orthorhombic SiP2 [Pnma], sheet, 2 layers
functional: r2SCAN+D3(BJ)
ionisation energy: 5.8 eV

HfSeTe [Cm], sheet, 2 layers
functional: HSEsol
remark: doubtful: this k-mesh is coarse for a metal
ionisation energy: 5.1 eV

(001)-oriented In2VO5 surface [#63], thickness t = 15.4 Å
functional: HISS
ionisation energy: 8.0 eV

(11-20)-oriented Li2TiN2 surface [#164], thickness t = 4.6 Å
functional: HSE12s
ionisation energy: 4.4 eV

AlSCl, sheet
functional: PBEsol
remark: doubtful
ionisation energy: 7.7 eV

(010)-oriented Ag2GeSTe2 surface [#36], thickness t = 7.3 Å
functional: HSE12s
ionisation energy: 5.8 eV

CsAgTeS3 [P21/c], (001) surface, 4.1 Å film
functional: LDA
ionisation energy: 4.3 eV

(110)-oriented Cs3BP2 surface [#15], thickness t = 19.8 Å
functional: HSE06
ionisation energy: 2.7 eV

ordered Sb2S1.5Te1.5 [#10], freestanding sheet, 2 ML
functional: vdW-DF-cx
ionisation energy: 5.0 eV

(100)-oriented LiBaGaP2 surface [#12], thickness t = 21.6 Å
functional: LDA
ionisation energy: 3.5 eV

stannous sulfide (SnS) [#129], (001)-oriented surface, thickness t = 11.8 Å
functional: HSE06
ionisation energy: 4.6 eV
observed: SnS (Pnma): ionisation energy 4.71 eV (single crystal, 300 K, XPS)

(110)-oriented WSb2S surface [#12], thickness t = 12.5 Å
functional: HSE06
ionisation energy: 4.6 eV

(100)-oriented ordered AgBS0.5Se1.5 surface [#5], thickness t = 13.5 Å
functional: r2SCAN
ionisation energy: 5.9 eV

(010)-oriented Rb2WF4Cl2 surface [#12], thickness t = 12.3 Å
functional: r2SCAN+SOC
ionisation energy: 2.9 eV

(110)-oriented Cu2CdSiS2Te2 surface [#42], thickness t = 11.5 Å
functional: HSEsol
ionisation energy: 5.9 eV

(001)-oriented ordered Sn0.5Ge0.5O2 surface [#12], thickness t = 7.4 Å
functional: PBEsol
ionisation energy: 8.2 eV